Calculated properties

HSE06 predicts that Al1 As2 S8 Sc1 (space group No. 81) has an average electron effective mass of 0.72 mₑ.
r2SCAN gives TlPbBr3 (space group Cmcm) an average electron effective mass of 0.45 mₑ.